First-principles data

formula, symmetry, theory, result, measured
B₂Cd₃O₁₀Tl₂Zn, Pbam, r²SCAN, density 7.42 g/cm³; energy above competing phases 37 meV/atom; cohesive energy 4.30 eV/atom, -
Pb2O3, P-31m, r²SCAN, density 6.03 g/cm³; energy above competing phases 49 meV/atom; cohesive energy 3.89 eV/atom, Pb2O3 (P21/c): density = 10.05 g/cm³ (298 K)
BeSc2CO2, P63mc, r²SCAN, density 3.74 g/cm³; energy above competing phases 116 meV/atom; cohesive energy 6.50 eV/atom, -
calcium ruthenium oxide (Ca₉Ru₂O₉), I4/mmm, r²SCAN, density 4.24 g/cm³; energy above competing phases 162 meV/atom; cohesive energy 5.58 eV/atom; states at Fermi level 0.14 per eV per atom, -
F₄₀LiNi₇TiY₇, P1, r²SCAN+U, density 3.85 g/cm³; energy above competing phases 109 meV/atom, -
indium gallium arsenide (InGaAs₂), Pna2₁, r²SCAN+rVV10, density 5.52 g/cm³; energy above competing phases 16 meV/atom; cohesive energy 3.33 eV/atom, -
aluminum vanadium oxide (Al₃VO₆), P1, r²SCAN+U, density 4.25 g/cm³; energy above competing phases 22 meV/atom, -
NbGa3, I4/mmm, r²SCAN, density 8.00 g/cm³; energy above competing phases -21 meV/atom; cohesive energy 4.09 eV/atom; states at Fermi level 0.15 per eV per atom, -